Simulation summary

monoclinic ordered W0.5Mo0.5Si2 (C2/m), (110) face, thickness t = 8.9 Å by DFT-PBE => electronic density of states near the Fermi level (within about 0.2 eV) 0.474 states/eV per atom
tetragonal SrCu2Ge2 (I4/mmm), (100) face, thickness t = 6.3 Å by optB88-vdW (remark: doubtful) => electronic density of states near the Fermi level (within about 0.2 eV) 0.519 states/eV per atom
CuAuSn, (001) slab, ~13 Å thick ({001} of the parent tetragonal lattice), outermost Sn replaced by In by DFT-PBE (remark: doubtful) => electronic density of states near the Fermi level (within about 0.2 eV) 0.401 states/eV per atom
hcp Sc, (0001) face, thickness t = 5.1 Å by DFT-PBEsol => electronic density of states near the Fermi level (within about 0.2 eV) 2.982 states/eV per atom
tetragonal BaCr2As2 (I4/mmm), (101) face, thickness t = 3.8 Å by DFT-PBEsol (remark: not the ground state) => electronic density of states near the Fermi level (within about 0.2 eV) 0.447 states/eV per atom, near-E_F spin polarization 40.74 %, largest local magnetic moment (spin contribution) 3.211 μ_B
hexagonal Zr4AlPb (P-6m2), (11-20) face, thickness t = 7.5 Å by DFT-PBEsol => electronic density of states near the Fermi level (within about 0.2 eV) 1.087 states/eV per atom
hexagonal Cu3Sn (P6_3/mmc), (0001) face, thickness t = 8.6 Å by DFT-PBEsol => electronic density of states near the Fermi level (within about 0.2 eV) 0.282 states/eV per atom
BaZrTe6 (Amm2), sheet, 2 layers by vdW-DF-cx (remark: doubtful) => electronic density of states near the Fermi level (within about 0.2 eV) 0.375 states/eV per atom
rhombohedral RuCoAl4 (R-3m), (11-20) face, thickness t = 6.1 Å by DFT-PBEsol => electronic density of states near the Fermi level (within about 0.2 eV) 0.522 states/eV per atom
LaCu2Si2 (I4/mmm), (100) surface, 8.3 Å film by DFT-PBEsol => electronic density of states near the Fermi level (within about 0.2 eV) 0.510 states/eV per atom
rutile-type RhO2, (100) face, thickness t = 8.9 Å by DFT (LDA) => electronic density of states near the Fermi level (within about 0.2 eV) 0.859 states/eV per atom
orthorhombic PbSn (Pmma), (100) face, thickness t = 4.7 Å by PBE+SOC => electronic density of states near the Fermi level (within about 0.2 eV) 0.880 states/eV per atom
ZrPtSe2Te2 (Pm) by r²SCAN+rVV10 => electronic density of states near the Fermi level (within about 0.2 eV) 0.128 states/eV per atom
B2 YCu, (110) face, thickness t = 7.3 Å by PW91 => electronic density of states near the Fermi level (within about 0.2 eV) 0.841 states/eV per atom
MoPt (Pmma), (001) surface, 4.9 Å film by DFT (LDA) => electronic density of states near the Fermi level (within about 0.2 eV) 0.819 states/eV per atom
orthorhombic ordered Zr0.5Ti0.5Si (Pmc2_1), (010) face, thickness t = 10.3 Å by BLYP => electronic density of states near the Fermi level (within about 0.2 eV) 0.719 states/eV per atom